DFT results

formula & method & interface energy [J/m2] \\
\hline
GaP(110) contacted by AuGa$_{2}$ & r2SCAN meta-GGA & 0.821 \\
Si(110) contacted by Pt$_{2}$Si & r2SCAN meta-GGA & 0.602 \\
InGaP$_{2}$(001) contacted by TiN & r2SCAN meta-GGA & 1.56 \\
ZnS(110) contacted by Rh$_{2}$Si & r2SCAN meta-GGA & 1.32 \\
InGaAs$_{2}$(001) contacted by Mo & r2SCAN meta-GGA & 1.26 \\
BeTe(110) contacted by Zr & r2SCAN meta-GGA & -0.161 \\
ZnS(110) contacted by TiAl & r2SCAN meta-GGA & 0.212 \\
ZnS(110) contacted by Ti$_{3}$SiC$_{2}$ & r2SCAN meta-GGA & -0.954 \\
Si(110) contacted by Ca$_{5}$Si$_{3}$ & r2SCAN meta-GGA & 0.565 \\
CdSe(10$\bar{1}$0) contacted by Ti & r2SCAN meta-GGA & -0.679 \\
InAs(100) contacted by Gd & r2SCAN meta-GGA & -3.59 \\
AlGaAs$_{2}$(001) contacted by PdCoO$_{2}$ & r2SCAN meta-GGA & -2.98 \\
ZrGe on Si(001) & r2SCAN meta-GGA & 0.795 \\
SiGe(100) contacted by NiSi$_{2}$ & r2SCAN meta-GGA & 0.904 \\
W on BAs(001) & r2SCAN meta-GGA & 2.10 \\
Ca5Ge3 on Si(111) & r2SCAN meta-GGA & 0.388 \\
TiSi2 on BAs(110) & r2SCAN meta-GGA & 1.04 \\
Ge(100) contacted by SrGe & r2SCAN meta-GGA & 0.326 \\
InAs(100) contacted by Hf$_{3}$Si$_{2}$ & r2SCAN meta-GGA & 0.0210 \\
Si(111) contacted by Sr & r2SCAN meta-GGA & -0.752 \\
CdS(000$\bar{1}$) contacted by Ru & r2SCAN meta-GGA & 1.11 \\
BAs(001) contacted by Ca & r2SCAN meta-GGA & -2.12 \\
InP(100) contacted by Ti$_{2}$AlN & r2SCAN meta-GGA & -0.842 \\
Si(110) contacted by Ti & r2SCAN meta-GGA & -1.31 \\
InP(110) contacted by NiAs & r2SCAN meta-GGA & 0.677 \\
BAs(001) contacted by Dy & r2SCAN meta-GGA & -1.88 \\
Ge(110) contacted by Re & r2SCAN meta-GGA & 1.61 \\
BeTe(001) contacted by VSi$_{2}$ & r2SCAN meta-GGA & 1.75 \\
InAs(110) contacted by Y & r2SCAN meta-GGA & -3.99 \\
Cd$_{2}$SeTe(001) contacted by CoSi & r2SCAN meta-GGA & 1.90 \\
InGaP$_{2}$(110) contacted by Pt & r2SCAN meta-GGA & -1.47 \\
InAs(100) contacted by Os & r2SCAN meta-GGA & 1.86 \\